With r2SCAN meta-GGA, we obtain for Ba5Al5Ge (P-6m2, #187) an Al–Al nearest-neighbor distance of 2.70 Å, a nearest-neighbour bond length d(Ba–Al) of 3.46 Å, a nearest-neighbour bond length d(Ba–Ge) of 3.46 Å and a Ba–Ba nearest-neighbor distance of 3.72 Å.

With r2SCAN+rVV10, we obtain for Cs2Pb3Br8 (C2/m, #12) a nearest-neighbour bond length d(Pb–Br) of 2.96 Å and a nearest-neighbour bond length d(Cs–Br) of 3.53 Å.

Calculations on Mg4ZrPd5 (P4/mmm, #123) with r2SCAN meta-GGA yield a nearest-neighbour bond length d(Mg–Pd) of 2.73 Å and a nearest-neighbour bond length d(Zr–Pd) of 2.89 Å.

Calculations on La2PdGa7 (P4mm, #99) with r2SCAN meta-GGA yield a nearest-neighbour bond length d(Pd–Ga) of 2.47 Å, a Ga–Ga nearest-neighbor distance of 2.48 Å and a nearest-neighbour bond length d(La–Ga) of 3.27 Å.

With r2SCAN meta-GGA, we obtain for Fe3Rh12Cu (P4/mmm, #123) a nearest-neighbour bond length d(Fe–Rh) of 2.64 Å, a Rh–Rh nearest-neighbor distance of 2.66 Å and a nearest-neighbour bond length d(Rh–Cu) of 2.67 Å.

Calculations on Li2PbRh2O6 (C2/m) with r2SCAN meta-GGA yield a nearest-neighbour bond length d(Li–O) of 2.01 Å, a nearest-neighbour bond length d(Rh–O) of 2.04 Å and a nearest-neighbour bond length d(Pb–O) of 2.17 Å.

Calculations on RbMgFe2Br8 (P1) with r2SCAN+U+rVV10 yield a nearest-neighbour bond length d(Fe–Br) of 2.32 Å, a nearest-neighbour bond length d(Mg–Br) of 2.57 Å and a nearest-neighbour bond length d(Rb–Br) of 3.68 Å.

Calculations on Ca4IrCu (C2/c) with r2SCAN meta-GGA yield a nearest-neighbour bond length d(Ca–Ir) of 2.88 Å and a nearest-neighbour bond length d(Ca–Cu) of 2.99 Å.

With r2SCAN meta-GGA, we obtain for Nb2Mn5AlB2 (P4/mbm, #127) a nearest-neighbour bond length d(Mn–B) of 2.14 Å, a nearest-neighbour bond length d(Nb–B) of 2.51 Å and a nearest-neighbour bond length d(Mn–Al) of 2.55 Å.

Calculations on TlNiAlF6 (P312, #149) with r2SCAN+U yield a nearest-neighbour bond length d(Al–F) of 1.82 Å, a nearest-neighbour bond length d(Ni–F) of 2.01 Å and a nearest-neighbour bond length d(Tl–F) of 2.79 Å.

With r2SCAN+rVV10, we obtain for CuZnCl3 (C2/m) a nearest-neighbour bond length d(Cu–Cl) of 2.21 Å and a nearest-neighbour bond length d(Zn–Cl) of 2.25 Å.

Calculations on MnFe (P4/nmm, #129) with r2SCAN meta-GGA yield a Fe–Fe nearest-neighbor distance of 2.58 Å and a nearest-neighbour bond length d(Mn–Fe) of 2.62 Å.

With r2SCAN+rVV10, we obtain for C16H2Br2F10N4 (P-1) a nearest-neighbour bond length d(C–H) of 1.08 Å, a nearest-neighbour bond length d(C–F) of 1.33 Å, a nearest-neighbour bond length d(C–N) of 1.33 Å, a C–C nearest-neighbor distance of 1.36 Å and a nearest-neighbour bond length d(C–Br) of 1.87 Å.

Calculations on SrMoO3(SeO3) (P-1, #2) with r2SCAN meta-GGA yield a nearest-neighbour bond length d(Se–O) of 1.68 Å, a nearest-neighbour bond length d(Mo–O) of 1.71 Å and a nearest-neighbour bond length d(Sr–O) of 2.52 Å.

Calculations on K2ThGeTe4 (P2/m) with r2SCAN+rVV10 yield a nearest-neighbour bond length d(Ge–Te) of 3.05 Å, a nearest-neighbour bond length d(Th–Te) of 3.10 Å and a nearest-neighbour bond length d(K–Te) of 3.47 Å.

With r2SCAN meta-GGA, we obtain for Zr2Au2In (P4/mbm, #127) an Au–Au nearest-neighbor distance of 2.74 Å, a nearest-neighbour bond length d(Zr–Au) of 2.80 Å and a nearest-neighbour bond length d(Au–In) of 2.94 Å.

Calculations on CoTeSe (P3m1, #156) with r2SCAN+rVV10 yield a nearest-neighbour bond length d(Co–Se) of 2.37 Å and a nearest-neighbour bond length d(Co–Te) of 2.53 Å.

Calculations on NaCd6F12 (R-3) with r2SCAN meta-GGA yield a nearest-neighbour bond length d(Cd–F) of 2.24 Å and a nearest-neighbour bond length d(Na–F) of 2.26 Å.

With r2SCAN+rVV10, we obtain for Rb3BS3 (P21/c) a nearest-neighbour bond length d(B–S) of 1.83 Å, a nearest-neighbour bond length d(Rb–B) of 3.20 Å and a nearest-neighbour bond length d(Rb–S) of 3.27 Å.

Calculations on Cs5H3At2 (C2/m) with r2SCAN+rVV10 yield a nearest-neighbour bond length d(Cs–H) of 3.01 Å and a nearest-neighbour bond length d(Cs–At) of 3.87 Å.

Calculations on ZnSiF6 (R-3, #148) with r2SCAN meta-GGA yield a nearest-neighbour bond length d(Si–F) of 1.69 Å and a nearest-neighbour bond length d(Zn–F) of 2.02 Å.

Calculations on La3Au2Ga4 (C2/m, #12) with r2SCAN meta-GGA yield a Ga–Ga nearest-neighbor distance of 2.63 Å, a nearest-neighbour bond length d(Au–Ga) of 2.67 Å, a nearest-neighbour bond length d(La–Ga) of 3.09 Å and a nearest-neighbour bond length d(La–Au) of 3.16 Å.

With r2SCAN meta-GGA, we obtain for La5Ga5Al2 (C2/m) a nearest-neighbour bond length d(Ga–Al) of 2.53 Å, a Ga–Ga nearest-neighbor distance of 2.58 Å, a nearest-neighbour bond length d(La–Ga) of 3.16 Å, a La–La nearest-neighbor distance of 3.19 Å and a nearest-neighbour bond length d(La–Al) of 3.24 Å.

With r2SCAN meta-GGA, we obtain for BaPm2PdO5 (P4/mbm, #127) a nearest-neighbour bond length d(Pd–O) of 2.00 Å, a nearest-neighbour bond length d(Pm–O) of 2.30 Å and a nearest-neighbour bond length d(Ba–O) of 2.95 Å.

Calculations on SrGdAgSe2S (Cmcm, #63) with r2SCAN+rVV10 yield a nearest-neighbour bond length d(Ag–S) of 2.54 Å, a nearest-neighbour bond length d(Ag–Se) of 2.60 Å, a nearest-neighbour bond length d(Gd–S) of 2.84 Å and a nearest-neighbour bond length d(Sr–S) of 3.00 Å.

With r2SCAN meta-GGA, we obtain for NbMn2Al5 (I4/mmm, #139) a nearest-neighbour bond length d(Mn–Al) of 2.56 Å and a nearest-neighbour bond length d(Nb–Al) of 2.75 Å.

With r2SCAN+U, we obtain for K3CeNb2O8 (P-3m1, #164) a nearest-neighbour bond length d(Nb–O) of 1.79 Å, a nearest-neighbour bond length d(Ce–O) of 2.37 Å and a nearest-neighbour bond length d(K–O) of 2.48 Å.

With r2SCAN meta-GGA, we obtain for CaYRh6B4 (Pmmm) a nearest-neighbour bond length d(Rh–B) of 2.16 Å, a Ca–Ca nearest-neighbor distance of 2.94 Å and an Y–Y nearest-neighbor distance of 2.94 Å.

With r2SCAN meta-GGA, we obtain for YMgFe4 (F-43m, #216) a Fe–Fe nearest-neighbor distance of 2.54 Å, a nearest-neighbour bond length d(Mg–Fe) of 2.99 Å and a nearest-neighbour bond length d(Y–Fe) of 2.99 Å.

With r2SCAN+rVV10, we obtain for LiAgI2 (P3m1, #156) a nearest-neighbour bond length d(Li–I) of 2.75 Å and a nearest-neighbour bond length d(Ag–I) of 2.81 Å.

With r2SCAN meta-GGA, we obtain for Ca7Ge3N2 (Cmmm, #65) a nearest-neighbour bond length d(Ca–N) of 2.26 Å, a Ge–Ge nearest-neighbor distance of 2.91 Å and a nearest-neighbour bond length d(Ca–Ge) of 3.13 Å.

With r2SCAN+U, we obtain for CsRbNpF6 (P-31c) a nearest-neighbour bond length d(Np–F) of 2.17 Å, a nearest-neighbour bond length d(Rb–F) of 2.82 Å and a nearest-neighbour bond length d(Cs–F) of 3.02 Å.